Simulation summary

r2SCAN+SOC predicts that Cu2PSe4 [I-42m, No. 121] has a D(E) averaged from about 0.2 eV below to about 0.2 eV above EF of 0.825 states/eV per atom. r2SCAN+D3(BJ)-ATM predicts that Ti4RuAg [P4/mmm, No. 123] has a D(E) averaged from about 0.2 eV below to about 0.2 eV above EF of 0.516 states/eV per atom. r²SCAN gives PdNiP [P4/nmm, No. 129] a D(E) averaged from about 0.2 eV below to about 0.2 eV above EF of 0.647 states/eV per atom. GGA-PBEsol gives the (110) facet of PdAgZn2 [P4/mmm, No. 123] (4.0 Å thin film) (remark: doubtful) a D(E) averaged from about 0.2 eV below to about 0.2 eV above EF of 0.373 states/eV per atom. r2SCAN+SOC predicts that the (001) facet of RuGeSi [P4/nmm, No. 129] (5.4 Å thin film) has a D(E) averaged from about 0.2 eV below to about 0.2 eV above EF of 0.504 states/eV per atom. HSE predicts that Ti2Ni [I4/mcm, No. 140] has a D(E) averaged from about 0.2 eV below to about 0.2 eV above EF of 0.804 states/eV per atom. GGA-PBEsol predicts that the (010) facet of La2AgSi2 [C2/m, No. 12] (4.4 Å thin film) has a D(E) averaged from about 0.2 eV below to about 0.2 eV above EF of 0.748 states/eV per atom. HISS gives the (001) facet of ordered Ba0.5Ca0.5 [P4/nmm, No. 129] (9.0 Å thin film) a D(E) averaged from about 0.2 eV below to about 0.2 eV above EF of 1.073 states/eV per atom.